HfO2 [Pca21], Ta on Hf's site next to interstitial H by r²SCAN => transition level ε(0/2+) measured from the VBM 2.95 eV, transition level ε(1-/0) measured from the VBM 4.07 eV, transition level ε(2-/1-) measured from the VBM 4.28 eV, transition level ε(3-/2-) measured from the VBM 4.44 eV